We ran HSE06 + transition-state theory with r²SCAN prefactors on hydrogen interstitial defect in a-In-Zn-O, In/Zn = 1/2 (averaged over samples) (remark: a learned potential made the glass; the activation energy is too high, to judge by measurements) and found that its log10 D (cm²/s) at 100 °C, q = +1 is -17.0, its log10 D (cm²/s) at 200 °C, q = +1 is -13.7, its log10 D (cm²/s) at 300 °C, q = +1 is -11.5 and its log10 D (cm²/s) at 400 °C, q = +1 is -10.0.